Computed values

[RPBE on r2SCAN geometries] fluorinated monoclinic HfO2(-111) with 18.3 × 10¹⁴ F atoms/cm², recoil ejection of HfF from the surface, kick along the outward normal to the group HfF as a whole, which has 4 Hf-O and 4 Hf-F bonds to the surface and whose Hf lies 2.02 Å below the highest atom, 1.31 nm² cell at 0 K (remark: not checked against measurements): unrelaxed binding energy of HfF (cost of removal as a neutral unit, all atoms fixed) = 17.39 eV